With r2SCAN, we obtain for a (0 1 1) slab of Na<sub>2</sub>CrO<sub>4</sub>·4H<sub>2</sub>O (P2<sub>1</sub>/c, no. 14) (terminated by H over H and Na<sub>2</sub>O<sub>3</sub>, from the bulk band edges) an E<sub>vac</sub> − E<sub>CBM</sub> of 3.46 eV.
With HSE06, we obtain for a Cs1 O7 P2 Y1(001) slab (#14) (terminated by O over O and Cs, from the bulk band edges) an E<sub>vac</sub> − E<sub>CBM</sub> of 1.23 eV.
With r2SCAN, we obtain for a (0 2 1) slab of Ca<sub>2</sub>Ta<sub>2</sub>O<sub>7</sub> (C2/m, no. 12) (terminated by O over O, from the bulk band edges) an E<sub>vac</sub> − E<sub>CBM</sub> of 2.83 eV.
With r2SCAN, we obtain for a (10-11) slab of Y<sub>3</sub>IrO<sub>6</sub> (R-3, no. 148) (terminated by a half layer of Ir over O and O, from the bulk band edges) an E<sub>vac</sub> − E<sub>CBM</sub> of 2.56 eV.
Calculations on a (1 1 0) slab of Sr<sub>2</sub>PdO<sub>3</sub> (Immm, no. 71) (terminated by a half layer of O over Sr<sub>2</sub>PdO<sub>2</sub>, from the bulk band edges) with r2SCAN yield an E<sub>vac</sub> − E<sub>CBM</sub> of 3.54 eV.
Calculations on a (0 0 1) slab of K<sub>4</sub>P<sub>2</sub>S<sub>6</sub>·4H<sub>2</sub>O (P2<sub>1</sub>/c, no. 14) (terminated by O (out of SO) over S (out of SO) and 2 H, from the bulk band edges) with r2SCAN yield an E<sub>vac</sub> − E<sub>CBM</sub> of 1.80 eV.
Calculations on a (1 0 1) slab of AgCd<sub>2</sub>GaSe<sub>4</sub> (I-42m, no. 121) (terminated by a half layer of Ag over Se, from the bulk band edges) with HSE06 yield an E<sub>vac</sub> − E<sub>CBM</sub> of 4.60 eV.
With HSE06, we obtain for a (0001) slab of Sr<sub>2</sub>Zn<sub>2</sub>Sb<sub>2</sub>O (P6<sub>3</sub>/mmc, no. 194) (terminated by SrO over Zn, from the bulk band edges) an E<sub>vac</sub> − E<sub>CBM</sub> of 1.03 eV.